PET-MAD-S 1.6 (machine-learned potential) run on Ru7Pt3 (space group Amm2), -2.4% [001] uniaxial strain finished: mean atomic volume = 13.9 Å3/atom
DFT (PBEsol) run on YGaN2 (space group P3m1) finished: mean atomic volume = 14.6 Å3/atom